Calculated properties

## GaSb (F-43m) with a substitutional oxygen concentration of 1.1×10²¹ cm⁻³ (6.25% of the antimony sublattice), periodic array of neutral dopants, at the undoped r2SCAN+rVV10 lattice, site symmetry 3m, no spin-orbit coupling
HSE06 on r2SCAN geometries results
remark: not checked against measurements; another form is close in energy, and other methods may prefer it; its carriers are neither clearly free nor bound
energy of the conduction valley at L relative to the band edge (undoped host): 0.178 eV
energy of the conduction valley at 0.81 of the way from Γ to X relative to the band edge (undoped host): 0.527 eV